We ran r2SCAN+U on trigonal sodium zinc vanadium fluoride (NaZnVF₆) [P3̄1c] and found that its mean spins with what they induce (V) is 2 μB.
We ran DFT (r2SCAN) on Ba2CrTaO6 [P63/mmc] and found that its mean spins with what they induce (Cr) is 2.9 μB.
We ran DFT (r2SCAN) on CsFeIrO6 [P312] and found that its mean spins with what they induce (Fe) is 2.62 μB.
We ran DFT (r2SCAN) on monoclinic Cr-Zn-Al compound CrZn₂Al₈ [C2/m] and found that its mean spins with what they induce (Cr) is 2.67 μB.
When tetragonal Rb₂OsCl₅F [I4mm] is calculated with r2SCAN+rVV10, the mean spins with what they induce (Os) is 2 μB.
We ran DFT (r2SCAN) on tetragonal yttrium manganese palladium silicide (YMnPdSi₂) [I4̄m2] and found that its mean spins with what they induce (Mn) is 3.9 μB.
We ran r2SCAN+U on rhombohedral iron rhodium fluoride (FeRhF₆) [R3̄] and found that its mean spins with what they induce (Fe) is 5 μB.
We ran r2SCAN+U+rVV10 on Hg2MnCl6 [C2/m] and found that its mean spins with what they induce (Mn) is 5 μB.
We ran DFT (r2SCAN) on sternbergite (AgFe2S3) [Cmce] and found that its mean spins with what they induce (Fe) is 3.81 μB.
When Ti3Ni2IrGa3 [P-62m] is calculated with DFT (r2SCAN), the mean spins with what they induce (Ti) is 0.51 μB.
We ran DFT (r2SCAN) on Ag2TaV2S6 [P-1] and found that its mean spins with what they induce (V) is 2.26 μB.
We ran r2SCAN+U+rVV10 on trigonal potassium manganese vanadium chloride (KMnVCl₆) [P312] and found that its mean spins with what they induce (Mn) is 5 μB and its mean spins with what they induce (V) is 2 μB.
We ran DFT (r2SCAN) on cubic sodium copper ruthenium oxide (NaCu₃Ru₄O₁₂) [Im3̄] and found that its mean spins with what they induce (Cu) is 0.51 μB and its mean spins with what they induce (Ru) is 1.88 μB.
When K2Eu2BiSb [P4mm] is calculated with r2SCAN+U, the mean spins with what they induce (Eu) is 6.96 μB.
We ran DFT (r2SCAN) on orthorhombic strontium magnesium vanadium oxide (SrMg₁₄VO₁₆) [Pmmm] and found that its mean spins with what they induce (V) is 2.97 μB.
We ran DFT (r2SCAN) on tetragonal YMn₂Si₂C [P4/mmm] and found that its mean spins with what they induce (Mn) is 2.28 μB.
When cubic barium rhodium zirconium oxide (Ba₂RhZrO₆) [Fm3̄m] is calculated with DFT (r2SCAN), the mean spins with what they induce (Rh) is 1 μB.
When LaEuCoH6 [F-43m] is calculated with r2SCAN+U, the mean spins with what they induce (Eu) is 7.12 μB and the mean spins with what they induce (Co) is 1.87 μB.
When rhombohedral LaMo₃(BO₃)₄ [R32] is calculated with r2SCAN+U, the mean spins with what they induce (Mo) is 3 μB.
When rhombohedral europium niobium fluoride (EuNbF₆) [R3̄m] is calculated with r2SCAN+U, the mean spins with what they induce (Eu) is 6.97 μB and the mean spins with what they induce (Nb) is 1.02 μB.
We ran DFT (r2SCAN) on monoclinic sodium chromium hafnium sulfide (NaCrHfS₄) [P2/m] and found that its mean spins with what they induce (Cr) is 3 μB.
We ran r2SCAN+U on trigonal lithium manganese titanium fluoride (LiMnTiF₆) [P321] and found that its mean spins with what they induce (Mn) is 5 μB and its mean spins with what they induce (Ti) is 1 μB.
We ran r2SCAN+U on monoclinic VSbF₅ [C2/c] and found that its mean spins with what they induce (V) is 3 μB.
When monoclinic NiAsF [P2₁] is calculated with DFT (r2SCAN), the mean spins with what they induce (Ni) is 1.24 μB.